Simulation summary

With r2SCAN+rVV10, we obtain for C10H13NOS (space group P-1) an effective hole mass 16° away from the [10−1] direction of 0.86 m₀, an effective hole mass 21° away from the [1−10] direction of 8.1 m₀ and an effective hole mass 18° away from the [111] direction of 23 m₀. With r²SCAN, we obtain for YTaRu2 (space group P4/mmm) an elastic constant C11 of 335 GPa, an elastic constant C12 of 97.3 GPa, an elastic constant C13 of 117 GPa, an elastic constant C33 of 253 GPa, an elastic constant C44 of 66.3 GPa and an elastic constant C66 of 65.3 GPa. With r²SCAN, we obtain for Ba2Pd6GaGe (space group C2/m) a formation energy from the elements of -0.7 eV atom⁻¹. Calculations on chalcopyrite CuInSe2 with HSE06+SOC yield a m_h* in the heaviest direction of 0.76 m₀, a hole density-of-states effective mass of 0.84 m₀ and a VB effective density of states at 300 K of 1.9e+19 cm⁻³. Measurements on it find a hole mass of 0.71 m_e (chalcopyrite, 300 K). With r²SCAN, we obtain for the 119Sn Mössbauer parameters of LaMg2SnSi (space group I4mm) an isomer shift at Sn nuclei (CaSnO3 or SnO2 standard) of 1.90 mm/s, a Sn quadrupole splitting of -1.39 mm/s, an EFG V_zz (Sn) of 16.8 ×10²¹ V/m² and an EFG asymmetry parameter η at the Sn site of 0.00. Calculations on Ba3Mg7Ga4 (space group C2/m) with r²SCAN yield a lightness in the CIE L*a*b* color space of 79, a CIELAB a* of 2, a b* coordinate in CIELAB colour space of -1 and a C* of 3. Calculations on zinc-blende MnTe with r2SCAN+rVV10 yield a formation energy from the elements of -0.5 eV atom⁻¹. In experiments on MnTe (P63/mmc), the formation enthalpy is -26.6 kcal/mol (298 K, calorimetry). With r²SCAN, we obtain for Ta6SnSb (space group Pm-3) a 5s orbital population per Sb atom (occupied states) of 1.4, an occupied Sb 5s band center relative to the Fermi level of -10.94 eV, a 5p orbital population per Sb atom (occupied states) of 3.4 and an occupied Sb 5p band center relative to the Fermi level of -4.56 eV.